Computed values

According to r²SCAN+D3(BJ), Sb4Te3SeBr4 (space group P3m1) has a calculated VBM–CBM gap of 0.98 eV.

According to LDA, a sheet of KOsOBr4 (space group C2/m) (2 layers) has a calculated VBM–CBM gap of 0.00 eV.

At the r²SCAN level, the (110) surface of BaPdO3 (space group C2/m) (9.7 Å film) shows a calculated VBM–CBM gap of 1.73 eV.

At the HSE06 level, LaCuRhGe2 (space group I-4m2) shows a calculated VBM–CBM gap of 0.00 eV.

At the optB88-vdW level, a two-dimensional (2D) nanosheet of vanadium diselenide (space group P-6m2) (3 layers) shows a calculated VBM–CBM gap of 0.00 eV.

At the SOGGA level, a (0 1 0) slab of InAuNiSn (space group C2/m) (10.3 Å film) shows a calculated VBM–CBM gap of 0.00 eV.

At the HSE06 level, a (0 0 1) slab of CsClF2 (space group Pnnm) (9.7 Å film) shows a calculated VBM–CBM gap of 5.82 eV.

At the HSE06 level, the (010) surface of RuNi5 (space group Pmmn) (15.0 Å film) shows a calculated VBM–CBM gap of 0.00 eV.

At the WC level, a (1 1 0) slab of Ba2SrCa (space group P4mm) (6.8 Å film) shows a calculated VBM–CBM gap of 0.00 eV.

According to r²SCAN+D3(BJ), ScIn3Ga4O12 (space group C2/m) has a calculated VBM–CBM gap of 2.60 eV.

According to HSE06, a (1 1 0) slab of CoPt5 (space group P4/mmm) (7.7 Å film) has a calculated VBM–CBM gap of 0.00 eV.

At the HSE06 level, a (1 0 0) slab of Ni5Ga2Si (space group I4/mmm) (3.6 Å film) shows a calculated VBM–CBM gap of 0.00 eV.